formula & system & theory & remark & Ru 3d5/2 core-electron binding energy (CEBE) from E$_{F}$ on a scale anchored to one measured line [eV] & XPS chemical shift of Ru 3d5/2 from the substrate component [eV] \\
\hline
clean Ru(0001) & surface Ru atom (bonded to 9 Ru, and to N of the adsorbate; 0.2 Å above the adsorbate-free surface's top heavy atom) beside the adsorbed product of the step SiH3(NiPr2) → SiH3* + NiPr2*, θ = 0.99 nm⁻² & PBEsol ΔSCF on r2SCAN+rVV10 geometries & its lab check passed, but had no case like this; the product may have lower forms & 280.07 & 0.07 \\